DFT results

Task: estimate the PBEsol result for MgHgZn2Te4 (space group R3m).
Answer: mean atomic volume 30.8 Å³ per atom